Relaxed structures from a DFT study of these cases:
- an O vacancy with added F near the interface of Al2O3 on 4H-SiC(0001)
- an O vacancy near the interface of Al2O3 on 4H-SiC(0001)

They can include metastable forms and reference structures, such as a clean host or a free molecule. Learned potentials proposed many of the starting structures, and made any amorphous part.

A periodic cell (Al50C75FH4O81Si75, charge -1), relaxed in r2SCAN:
286
Lattice="11.0974 0 0 -0.4268 11.0892 0 0.2194 0.2714 24.2736" pbc="T T T"
C 8.171 0.782 0.123
C 10.324 3.07 0.2
C 7.31 3.732 0.211
C 4.28 4.424 0.159
C 6.491 6.639 0.231
C 0.438 8.203 0.219
C 5.589 9.606 0.212
C 0.058 0.046 0.284
C 5.17 1.499 0.319
C 3.428 7.513 0.29
C 8.669 8.891 0.269
C 2.593 10.46 0.34
C 2.222 2.318 0.362
C 1.293 5.227 0.376
C 9.461 5.966 0.428
Si 6.479 0.248 0.808
Si 0.461 1.818 0.836
Si 8.603 2.507 0.779
Si 5.601 3.255 0.831
Si 4.736 6.177 0.753
Si 6.89 8.381 0.81
Si 7.732 5.433 0.902
Si 1.702 7.01 0.866
Si 3.922 9.195 0.928
Si 0.881 9.877 0.917
Si 8.994 10.663 0.852
Si 3.49 1.057 0.998
Si 2.639 4.039 0.985
Si 10.706 4.726 1.045
Si 9.917 7.687 0.987
C 6.464 0.284 2.732
C 8.597 2.508 2.72
C 5.598 3.256 2.747
C 4.732 6.211 2.705
C 6.902 8.42 2.729
C 3.471 1.05 2.842
C 0.486 1.78 2.752
C 2.615 4.01 2.839
C 7.731 5.455 2.791
C 1.747 6.954 2.78
C 9.878 7.69 2.847
C 3.89 9.189 2.802
C 0.909 9.908 2.802
C 9.014 10.649 2.757
C 10.714 4.724 2.878
Si 1.752 0.545 3.417
Si 9.865 1.287 3.382
Si 6.888 2.016 3.361
Si 3.91 2.778 3.435
Si 0.907 3.491 3.444
Si 8.993 4.219 3.428
Si 6.014 4.983 3.383
Si 3.042 5.744 3.41
Si 8.158 7.188 3.41
Si 5.181 7.931 3.366
Si 2.184 8.676 3.422
Si 10.293 9.425 3.423
Si 7.31 10.147 3.38
Si 4.34 10.899 3.421
Si 0.058 6.463 3.459
C 1.753 0.546 5.309
C 9.866 1.29 5.29
C 6.878 2.02 5.275
C 3.899 2.77 5.319
C 0.907 3.495 5.327
C 9.003 4.233 5.317
C 6.016 4.986 5.287
C 3.04 5.73 5.308
C 0.053 6.459 5.337
C 8.154 7.197 5.304
C 5.173 7.934 5.278
C 2.184 8.675 5.314
C 10.291 9.426 5.311
C 7.304 10.15 5.283
C 4.322 10.897 5.308
Si 6.456 0.295 5.915
Si 3.465 1.04 5.926
Si 0.474 1.772 5.935
Si 8.576 2.511 5.925
Si 5.609 3.261 5.919
Si 2.616 4.001 5.935
Si 10.716 4.729 5.942
Si 7.724 5.474 5.925
Si 4.747 6.217 5.926
Si 1.761 6.952 5.946
Si 9.861 7.697 5.93
Si 6.874 8.429 5.921
Si 3.895 9.167 5.926
Si 0.903 9.908 5.933
Si 9.007 10.654 5.919
C 6.444 0.293 7.801
C 3.461 1.041 7.809
C 0.476 1.772 7.819
C 8.569 2.515 7.816
C 5.609 3.266 7.808
C 2.612 3.998 7.822
C 10.714 4.73 7.826
C 7.731 5.481 7.809
C 4.746 6.218 7.817
C 1.757 6.944 7.829
C 9.861 7.701 7.807
C 6.869 8.431 7.809
C 3.888 9.17 7.82
C 0.905 9.901 7.817
C 9.003 10.657 7.805
Si 8.138 0.787 8.441
Si 5.174 1.537 8.426
Si 2.188 2.272 8.447
Si 10.279 2.998 8.439
Si 4.324 4.491 8.444
Si 9.436 5.982 8.447
Si 8.574 8.929 8.441
Si 10.719 11.13 8.437
Si 7.308 3.773 8.46
Si 1.326 5.219 8.46
Si 6.456 6.705 8.46
Si 3.462 7.445 8.457
Si 0.47 8.172 8.451
Si 5.595 9.659 8.459
Si 2.608 10.409 8.451
C 8.113 0.783 10.336
C 5.17 1.551 10.295
C 10.264 2.986 10.32
C 4.32 4.486 10.339
C 9.449 5.999 10.319
C 6.459 6.702 10.347
C 0.474 8.16 10.341
C 8.567 8.939 10.319
C 10.72 11.117 10.321
C 2.191 2.279 10.357
C 7.312 3.795 10.378
C 1.321 5.204 10.364
C 3.45 7.44 10.353
C 5.582 9.655 10.362
C 2.604 10.42 10.353
Si 0.468 1.762 10.906
Si 8.546 2.504 10.905
Si 5.609 3.264 10.936
Si 10.683 4.726 10.947
Si 0.9 9.879 10.946
Si 8.989 10.657 10.914
Si 6.399 0.295 10.978
Si 3.482 1.062 10.954
Si 2.616 4.002 10.952
Si 7.78 5.54 11.042
Si 4.756 6.217 10.953
Si 1.743 6.919 10.967
Si 9.849 7.722 10.964
Si 6.867 8.423 11
Si 3.875 9.162 10.956
H 0.492 1.724 12.382
H 4.722 6.19 12.444
O 10.574 4.666 12.53
O 9.057 10.745 12.547
O 6.174 0.353 12.606
O 3.621 1.15 12.626
O 8.426 2.449 12.566
O 5.583 3.193 12.604
O 2.753 4.02 12.631
O 1.815 6.874 12.628
O 9.732 7.904 12.615
O 6.902 8.29 12.598
O 3.767 9.249 12.602
O 0.873 9.677 12.584
O 8.001 5.704 12.673
Al 4.247 10.821 13.471
Al 3.957 2.883 13.583
Al 8.108 7.449 13.569
Al 9.334 4.136 13.665
Al 1.973 8.495 13.681
Al 10.164 9.452 13.689
Al 9.557 1.068 13.755
Al 6.884 2.375 13.761
Al 2.543 5.44 13.929
O 10.305 2.648 14.158
O 10.515 11.157 14.368
O 2.691 10.183 14.538
O 7.948 1.039 14.603
O 5.117 1.945 14.634
O 7.718 3.79 14.59
O 8.687 8.939 14.617
O 3.913 4.403 14.731
O 2.872 7.095 14.714
O 0.424 8.72 14.746
O 2.063 1.782 14.809
Al 1.126 11.153 14.85
O 1.243 4.6 14.953
O 9.742 5.261 15.045
Al 0.698 2.858 15.055
O 5.167 10.417 15.093
O 7.603 6.848 15.238
Al 7.908 5.161 15.734
Al 6.658 11.19 15.773
Al 0.114 5.534 15.977
Al 3.813 9.639 16.031
Al 8.134 8.421 16.231
Al 4.713 1.446 16.264
Al 4.42 4.433 16.421
Al 2.831 7.198 16.475
O 11.009 2.421 16.65
O 0.965 6.911 16.641
Al 0.362 8.636 16.569
O 0.592 10.748 16.574
O 6.216 4.405 16.739
O 2.262 8.912 16.694
O 4.504 8.043 16.842
O 6.378 1.407 16.868
O 7.363 10.048 16.903
O 3.418 11.17 16.907
O 9.702 8.496 17.145
O 4.013 2.827 17.151
O 8.868 5.106 17.31
O 3.239 5.569 17.259
Al 0.269 0.972 17.588
O 0.323 4.744 17.63
Al 6.836 2.964 17.68
Al 10.016 3.607 17.733
O 7.276 7.48 17.718
Al 1.933 10.437 17.793
O 8.522 2.633 18.01
Al 5.61 7.839 18.231
O 1.874 1.062 18.438
Al 1.859 5.215 18.404
Al 8.64 6.52 18.362
Al 3.273 2.14 18.619
O 0.598 9.132 18.601
O 9.684 11.275 18.561
Al 7.119 10.341 18.7
O 5.568 9.519 18.93
Al 9.923 9.117 18.986
O 2.901 9.724 19.027
O 10.566 2.705 19.238
O 2.327 3.586 19.199
O 4.699 1.209 19.34
O 6.184 3.495 19.343
Al 9.133 1.504 19.385
O 9.841 7.27 19.412
O 7.396 0.851 19.539
O 5.361 6.488 19.526
O 8.209 9.33 19.605
O 1.713 6.499 19.659
Al 4.27 10.492 19.732
O 8.15 5.531 19.757
Al 1.845 8.435 19.797
Al 6.486 5.148 19.941
Al 0.92 2.977 20.137
Al 5.897 2.075 20.429
O 3.395 8.161 20.679
F 2.61 11.274 20.816
Al 9.456 6.312 20.918
O 10.201 9.752 20.966
O 0.603 4.363 21.137
Al 4.432 6.912 21.084
O 9.544 1.21 21.213
O 1.228 1.633 21.213
Al 1.501 5.922 21.436
Al 8.522 9.188 21.406
Al 11.078 0.353 21.502
O 4.396 2.591 21.524
O 1.381 9.079 21.485
O 4.624 10.295 21.474
O 3.412 5.497 21.61
O 8.271 7.398 21.675
O 7.159 2.345 21.802
O 6.452 5.144 21.778
O 11.01 6.906 21.76
O 5.739 7.846 21.902
O 9.226 4.714 22.028
O 7.288 10.344 21.996
Al 2.915 1.391 22.051
Al 3.025 9.43 22.053
Al 8.205 0.944 22.378
Al 7.647 3.952 22.515
Al 0.001 8.63 22.523
Al 5.782 9.556 22.527
Al 3.932 4.051 22.581
Al 6.912 6.766 22.574
Al 10.835 4.258 22.721
O 9.333 9.076 23.13
O 2.765 10.967 23.141
O -0.072 11.168 23.14
O 2.656 2.784 23.172
O 1.237 5.269 23.219
O 3.522 8.111 23.153
H 5.336 1.752 23.498
H 9.733 6.307 23.614

A periodic cell (Al50C75FH4O81Si75, net moment 1 μB), relaxed in r2SCAN:
286
Lattice="11.0974 0 0 -0.4268 11.0892 0 0.2194 0.2714 24.2736" pbc="T T T"
C 8.163 0.789 0.125
C 10.314 3.071 0.195
C 7.305 3.742 0.21
C 4.279 4.428 0.16
C 6.502 6.657 0.23
C 0.447 8.192 0.203
C 5.59 9.617 0.212
C 0.059 0.009 0.257
C 5.163 1.506 0.318
C 3.435 7.518 0.291
C 8.71 8.895 0.252
C 2.591 10.464 0.33
C 2.212 2.31 0.352
C 1.293 5.222 0.372
C 9.462 5.969 0.426
Si 6.466 0.258 0.818
Si 0.445 1.84 0.842
Si 8.592 2.523 0.788
Si 5.598 3.261 0.836
Si 4.738 6.181 0.758
Si 6.869 8.398 0.828
Si 7.732 5.44 0.906
Si 1.711 7.001 0.865
Si 3.919 9.196 0.932
Si 0.892 9.853 0.923
Si 8.956 10.699 0.889
Si 3.485 1.059 0.999
Si 2.637 4.039 0.985
Si 10.708 4.729 1.046
Si 9.94 7.678 0.998
C 6.46 0.29 2.735
C 0.479 1.775 2.745
C 8.593 2.513 2.721
C 5.596 3.26 2.747
C 4.733 6.215 2.703
C 6.905 8.428 2.732
C 3.468 1.052 2.84
C 2.612 4.009 2.835
C 7.73 5.46 2.791
C 1.748 6.954 2.776
C 9.881 7.691 2.848
C 3.889 9.195 2.801
C 0.906 9.906 2.799
C 9.011 10.653 2.76
C 10.713 4.725 2.876
Si 1.752 0.545 3.42
Si 9.859 1.298 3.394
Si 6.883 2.023 3.369
Si 3.908 2.78 3.438
Si 0.907 3.494 3.446
Si 8.992 4.224 3.434
Si 6.013 4.985 3.388
Si 3.043 5.744 3.412
Si 8.159 7.188 3.416
Si 5.177 7.933 3.373
Si 2.186 8.674 3.427
Si 10.294 9.423 3.43
Si 7.298 10.154 3.394
Si 4.335 10.903 3.428
Si 0.061 6.462 3.465
C 1.751 0.547 5.306
C 9.864 1.292 5.291
C 6.877 2.023 5.276
C 3.898 2.771 5.318
C 0.906 3.495 5.324
C 9.002 4.236 5.317
C 6.016 4.988 5.287
C 3.04 5.731 5.306
C 0.053 6.46 5.337
C 8.154 7.2 5.304
C 5.173 7.937 5.277
C 2.183 8.676 5.313
C 10.29 9.428 5.311
C 7.303 10.154 5.286
C 4.321 10.899 5.309
Si 6.453 0.3 5.922
Si 3.463 1.042 5.93
Si 0.474 1.774 5.939
Si 8.574 2.515 5.931
Si 5.607 3.264 5.924
Si 2.615 4.002 5.939
Si 10.715 4.73 5.946
Si 7.723 5.476 5.93
Si 4.746 6.219 5.929
Si 9.861 7.698 5.935
Si 6.873 8.43 5.926
Si 3.894 9.17 5.93
Si 0.903 9.909 5.937
Si 9.006 10.656 5.926
Si 1.761 6.953 5.95
C 6.444 0.295 7.802
C 3.46 1.042 7.809
C 0.476 1.774 7.819
C 8.568 2.517 7.817
C 5.608 3.268 7.808
C 2.611 3.999 7.821
C 10.714 4.731 7.825
C 7.731 5.483 7.809
C 4.745 6.22 7.816
C 1.757 6.946 7.829
C 9.861 7.703 7.807
C 6.868 8.433 7.81
C 3.888 9.171 7.819
C 0.905 9.902 7.816
C 9.003 10.658 7.806
Si 8.137 0.789 8.445
Si 5.173 1.539 8.428
Si 2.187 2.274 8.45
Si 10.279 3 8.442
Si 4.323 4.493 8.446
Si 9.435 5.983 8.45
Si 8.574 8.931 8.444
Si 10.719 11.131 8.44
Si 7.307 3.775 8.463
Si 1.326 5.221 8.463
Si 6.455 6.706 8.462
Si 3.462 7.446 8.459
Si 0.47 8.174 8.453
Si 5.594 9.661 8.462
Si 2.607 10.41 8.453
C 8.114 0.785 10.337
C 5.17 1.552 10.295
C 10.264 2.987 10.321
C 4.32 4.488 10.338
C 9.45 6 10.319
C 6.459 6.703 10.347
C 0.475 8.161 10.341
C 8.566 8.94 10.318
C 10.72 11.118 10.32
C 2.191 2.28 10.356
C 7.313 3.797 10.378
C 1.321 5.204 10.364
C 3.45 7.441 10.352
C 5.581 9.656 10.362
C 2.605 10.421 10.352
Si 0.468 1.763 10.908
Si 8.547 2.506 10.906
Si 5.61 3.266 10.935
Si 10.683 4.728 10.95
Si 0.901 9.881 10.946
Si 8.989 10.658 10.914
Si 6.399 0.297 10.979
Si 3.482 1.063 10.955
Si 2.616 4.003 10.952
Si 7.779 5.542 11.043
Si 4.756 6.219 10.954
Si 1.744 6.92 10.966
Si 9.849 7.723 10.964
Si 6.866 8.425 11.001
Si 3.874 9.163 10.956
H 0.493 1.724 12.383
H 4.722 6.191 12.444
O 10.574 4.667 12.533
O 9.06 10.745 12.547
O 6.174 0.353 12.606
O 3.622 1.15 12.627
O 8.43 2.452 12.566
O 5.586 3.194 12.602
O 2.755 4.019 12.629
O 1.817 6.873 12.626
O 9.733 7.904 12.613
O 6.901 8.293 12.599
O 3.764 9.248 12.602
O 0.875 9.681 12.583
O 7.999 5.707 12.674
Al 4.246 10.822 13.468
Al 3.965 2.887 13.579
Al 8.107 7.448 13.566
Al 9.337 4.13 13.668
Al 1.98 8.493 13.674
Al 10.165 9.452 13.684
Al 9.56 1.066 13.756
Al 6.886 2.374 13.759
Al 2.545 5.438 13.925
O 10.309 2.644 14.162
O 10.513 11.153 14.373
O 2.693 10.179 14.541
O 7.95 1.04 14.601
O 5.122 1.947 14.632
O 7.719 3.787 14.591
O 8.687 8.939 14.614
O 3.916 4.403 14.726
O 2.874 7.093 14.712
O 0.428 8.717 14.738
O 2.064 1.772 14.819
Al 1.126 11.145 14.845
O 1.248 4.593 14.953
Al 0.703 2.851 15.056
O 9.742 5.253 15.054
O 5.163 10.422 15.095
O 7.608 6.848 15.24
Al 7.91 5.159 15.732
Al 6.66 11.189 15.765
Al 0.119 5.529 15.972
Al 3.811 9.637 16.027
Al 8.135 8.419 16.221
Al 4.714 1.437 16.256
Al 4.421 4.428 16.414
Al 2.834 7.192 16.471
O 0.966 6.907 16.64
Al 0.368 8.631 16.552
O 0.596 10.735 16.575
O 11.013 2.412 16.656
O 6.215 4.405 16.738
O 2.263 8.905 16.701
O 4.506 8.043 16.836
O 6.378 1.4 16.87
O 7.365 10.048 16.899
O 3.42 11.165 16.918
O 4.014 2.821 17.144
O 9.707 8.498 17.136
O 8.856 5.093 17.32
O 3.241 5.563 17.258
Al 0.274 0.959 17.579
O 0.32 4.738 17.628
Al 6.841 2.963 17.665
Al 10.017 3.599 17.73
O 7.281 7.483 17.719
Al 1.935 10.426 17.798
O 8.524 2.618 18.004
Al 5.612 7.839 18.218
O 1.87 1.053 18.448
Al 1.86 5.203 18.395
Al 8.638 6.514 18.356
Al 3.274 2.131 18.604
O 0.598 9.13 18.612
O 9.697 11.268 18.575
Al 7.111 10.347 18.685
Al 9.92 9.108 18.949
O 5.569 9.515 18.933
O 2.904 9.713 19.037
O 2.328 3.572 19.202
O 4.704 1.211 19.339
O 10.557 2.707 19.252
O 6.196 3.494 19.339
Al 9.134 1.502 19.379
O 9.835 7.276 19.408
O 7.394 0.848 19.549
O 5.361 6.485 19.516
O 8.213 9.342 19.59
O 1.714 6.486 19.654
Al 4.273 10.497 19.724
O 8.145 5.551 19.772
Al 1.844 8.425 19.791
Al 6.485 5.145 19.931
Al 0.922 2.957 20.137
Al 5.912 2.071 20.414
O 3.378 8.139 20.697
F 2.614 11.291 20.807
Al 9.457 6.317 20.911
O 10.194 9.729 21.003
O 0.615 4.346 21.14
Al 4.441 6.903 21.066
O 9.541 1.192 21.213
O 1.217 1.619 21.245
Al 1.518 5.902 21.42
Al 8.502 9.201 21.37
Al 11.072 0.336 21.477
O 4.407 2.589 21.53
O 1.38 9.102 21.479
O 4.613 10.292 21.475
O 3.421 5.492 21.609
O 11.021 6.897 21.749
O 8.303 7.423 21.712
O 7.164 2.348 21.804
O 6.455 5.152 21.777
O 5.747 7.843 21.886
Al 2.939 1.403 22.039
O 9.229 4.723 22.03
Al 3.025 9.427 22.044
O 7.28 10.339 22.002
Al 8.198 0.944 22.371
Al 7.648 3.958 22.51
Al 0.015 8.598 22.491
Al 5.77 9.547 22.524
Al 3.944 4.053 22.58
Al 6.919 6.77 22.569
Al 10.838 4.26 22.713
O 2.734 10.969 23.138
O 2.659 2.785 23.173
O 1.237 5.268 23.217
O 3.546 8.133 23.161
O 9.325 9.114 23.165
O -0.154 11.144 23.161
H 5.336 1.757 23.497
H 9.734 6.31 23.613

A periodic cell (Al50C75FH4O81Si75, net moment 1 μB), relaxed in r2SCAN:
286
Lattice="11.0974 0 0 -0.4268 11.0892 0 0.2194 0.2714 24.2736" pbc="T T T"
C 8.155 0.775 0.117
C 10.3 3.047 0.196
C 7.294 3.735 0.221
C 4.272 4.426 0.189
C 6.48 6.654 0.235
C 0.42 8.166 0.173
C 5.569 9.619 0.182
C -0.39 11.086 0.17
C 5.157 1.503 0.319
C 3.416 7.499 0.26
C 8.672 8.872 0.276
C 2.574 10.458 0.276
C 2.202 2.307 0.36
C 1.277 5.195 0.351
C 9.443 5.955 0.422
Si 6.46 0.253 0.81
Si 0.433 1.816 0.83
Si 8.581 2.507 0.788
Si 4.726 6.177 0.768
Si 1.69 6.981 0.838
Si 6.842 8.397 0.83
Si 5.591 3.256 0.851
Si 7.717 5.435 0.908
Si 3.904 9.188 0.897
Si 0.867 9.845 0.857
Si 8.954 10.693 0.874
Si 3.475 1.05 0.985
Si 2.624 4.031 0.996
Si 10.691 4.712 1.032
Si 9.921 7.663 0.999
C 6.453 0.282 2.727
C 0.472 1.761 2.734
C 8.585 2.503 2.72
C 4.721 6.212 2.706
C 6.887 8.424 2.731
C 9.007 10.646 2.748
C 3.459 1.039 2.825
C 5.589 3.253 2.754
C 2.603 4.002 2.84
C 7.719 5.456 2.791
C 1.737 6.942 2.755
C 9.874 7.681 2.846
C 3.876 9.187 2.771
C 0.896 9.901 2.752
C 10.705 4.714 2.865
Si 1.744 0.531 3.405
Si 9.854 1.288 3.39
Si 6.877 2.014 3.37
Si 3.9 2.77 3.436
Si 0.897 3.483 3.441
Si 8.984 4.218 3.43
Si 6.004 4.981 3.392
Si 3.033 5.739 3.411
Si 8.149 7.185 3.413
Si 5.164 7.93 3.37
Si 2.172 8.667 3.401
Si 10.29 9.417 3.415
Si 7.294 10.149 3.388
Si 4.328 10.892 3.416
Si 0.054 6.451 3.457
C 1.749 0.538 5.294
C 9.863 1.286 5.286
C 6.874 2.017 5.275
C 3.893 2.763 5.315
C 0.902 3.487 5.319
C 8.999 4.231 5.314
C 6.011 4.985 5.287
C 3.035 5.727 5.303
C 0.052 6.453 5.331
C 8.15 7.198 5.3
C 5.166 7.936 5.275
C 2.178 8.672 5.295
C 10.291 9.424 5.299
C 7.302 10.15 5.281
C 4.318 10.892 5.3
Si 6.451 0.293 5.92
Si 3.46 1.034 5.928
Si 0.474 1.766 5.936
Si 8.573 2.509 5.928
Si 5.604 3.258 5.923
Si 2.611 3.996 5.936
Si 10.714 4.724 5.943
Si 7.721 5.473 5.927
Si 4.741 6.217 5.929
Si 1.758 6.95 5.946
Si 9.861 7.695 5.929
Si 6.87 8.429 5.925
Si 3.888 9.166 5.928
Si 0.902 9.904 5.932
Si 9.007 10.651 5.922
C 6.444 0.291 7.802
C 3.461 1.039 7.809
C 0.481 1.768 7.816
C 8.573 2.511 7.812
C 5.61 3.264 7.806
C 2.614 3.997 7.819
C 10.719 4.728 7.822
C 7.734 5.482 7.803
C 4.746 6.22 7.816
C 1.76 6.945 7.826
C 9.865 7.702 7.803
C 6.87 8.432 7.809
C 3.885 9.17 7.821
C 0.909 9.899 7.814
C 9.007 10.654 7.803
Si 8.14 0.783 8.446
Si 5.175 1.536 8.43
Si 10.285 2.995 8.439
Si 4.326 4.493 8.444
Si 9.44 5.981 8.445
Si 8.578 8.928 8.445
Si 10.723 11.127 8.441
Si 2.191 2.272 8.453
Si 7.315 3.773 8.455
Si 1.331 5.221 8.463
Si 6.458 6.705 8.46
Si 3.463 7.446 8.466
Si 0.475 8.172 8.455
Si 5.594 9.657 8.467
Si 2.608 10.41 8.463
C 8.119 0.78 10.339
C 5.177 1.553 10.299
C 10.275 2.984 10.316
C 4.329 4.49 10.335
C 9.461 6 10.311
C 6.468 6.704 10.342
C 0.487 8.161 10.344
C 8.576 8.937 10.32
C 10.729 11.115 10.322
C 2.199 2.283 10.362
C 7.329 3.797 10.364
C 1.333 5.208 10.365
C 3.455 7.444 10.364
C 5.584 9.653 10.371
C 2.609 10.428 10.37
Si 0.477 1.761 10.914
Si 8.559 2.503 10.902
Si 5.63 3.271 10.916
Si 10.695 4.726 10.939
Si 9 10.656 10.921
Si 6.402 0.294 10.988
Si 3.489 1.075 10.976
Si 2.626 4.007 10.959
Si 7.79 5.543 11.035
Si 4.767 6.22 10.955
Si 1.751 6.921 10.986
Si 9.863 7.721 10.965
Si 6.877 8.424 11.005
Si 3.876 9.168 10.974
Si 0.904 9.878 10.965
H 0.506 1.714 12.388
H 4.743 6.192 12.444
O 10.603 4.671 12.52
O 6.165 0.344 12.612
O 8.447 2.451 12.559
O 5.634 3.222 12.584
O 2.784 4.034 12.637
O 9.767 7.895 12.614
O 6.923 8.295 12.602
O 3.744 9.268 12.626
O 0.873 9.664 12.605
O 9.086 10.743 12.552
O 3.638 1.189 12.653
O 8.006 5.715 12.659
O 1.827 6.879 12.65
Al 4.224 10.851 13.489
Al 4.058 2.964 13.558
Al 8.13 7.429 13.56
Al 9.397 4.119 13.672
Al 2.021 8.526 13.707
Al 10.185 9.443 13.71
Al 9.582 1.058 13.769
Al 6.928 2.386 13.759
Al 2.533 5.446 13.957
O 10.35 2.632 14.141
O 10.463 11.123 14.447
O 7.968 1.038 14.589
O 5.187 2.03 14.64
O 7.769 3.785 14.582
O 8.737 8.875 14.619
O 2.712 10.172 14.621
O 3.953 4.449 14.721
O 2.881 7.124 14.741
O 0.502 8.854 14.844
O 2.006 1.649 14.978
O 1.269 4.546 14.999
O 9.782 5.287 15.014
Al 1.04 11.034 15.006
Al 0.691 2.78 15.141
O 5.133 10.546 15.138
O 7.593 6.826 15.225
Al 7.945 5.155 15.705
Al 6.714 11.177 15.765
Al 0.133 5.509 16.002
Al 3.826 9.669 16.087
Al 4.808 1.421 16.238
Al 8.148 8.356 16.218
Al 4.48 4.471 16.403
Al 2.853 7.224 16.503
O 1.003 6.9 16.633
O 10.867 2.381 16.668
O 6.272 4.454 16.747
Al 0.395 8.635 16.695
O 7.3 9.912 16.808
O 0.486 10.711 16.794
O 6.475 1.416 16.904
O 4.536 8.078 16.855
O 2.307 8.96 16.875
O 3.504 11.192 17.022
O 4.163 2.845 17.13
O 9.699 8.423 17.173
O 8.934 5.078 17.255
O 3.283 5.585 17.262
Al 6.803 3.017 17.726
O 0.361 4.706 17.67
O 7.29 7.401 17.73
Al 11.134 0.979 17.805
Al 10.033 3.587 17.763
Al 1.958 10.643 17.855
O 9.39 0.394 18.205
Al 5.67 7.891 18.226
O 1.91 1.301 18.315
O 8.448 2.895 18.317
Al 1.906 5.208 18.409
Al 8.549 6.351 18.372
Al 3.359 2.234 18.573
O 0.565 8.826 18.645
Al 7.376 10.471 18.579
O 5.667 9.585 18.895
Al 9.933 8.742 19.008
O 10.685 2.485 19.18
O 2.45 3.646 19.239
O 2.687 10.058 19.326
O 6.029 3.486 19.367
O 9.806 7.013 19.405
O 4.577 1.219 19.494
Al 8.993 1.599 19.46
O 5.35 6.51 19.533
F -0.133 11.089 19.501
O 8.283 9.292 19.572
Al 4.348 10.497 19.642
O 7.265 0.895 19.654
O 1.754 6.446 19.704
O 8.05 5.424 19.791
Al 1.84 8.431 19.802
Al 6.378 5.114 19.969
Al 1.086 2.784 20.055
Al 5.938 2.03 20.445
O 3.445 8.208 20.569
Al 9.405 6.184 20.942
O 1.573 1.412 21.132
O 0.658 4.141 21.134
Al 4.416 6.926 21.059
O 10.18 9.455 21.098
O 9.616 1.103 21.169
Al 10.772 11.236 21.274
Al 1.497 5.775 21.399
Al 8.46 9.128 21.377
O 4.509 10.38 21.444
O 1.39 9.082 21.494
O 4.481 2.582 21.634
O 3.432 5.499 21.626
O 11.009 6.78 21.731
O 8.269 7.34 21.7
O 7.23 2.346 21.816
O 6.397 5.139 21.823
O 5.733 7.898 21.871
O 9.238 4.641 22.021
Al 3.033 9.367 22.018
O 7.272 10.337 21.965
Al 3.065 1.467 22.107
Al 8.279 0.922 22.354
Al 7.633 3.948 22.529
Al -0.02 8.489 22.458
Al 5.742 9.616 22.478
Al 3.978 4.088 22.615
Al 6.862 6.777 22.578
Al 10.853 4.151 22.692
O 2.725 10.975 23.042
O 3.522 8.068 23.11
O 10.874 11.196 23.064
O 2.651 2.822 23.186
O 1.228 5.199 23.199
O 9.245 9.045 23.202
H 5.361 1.771 23.498
H 9.72 6.283 23.609
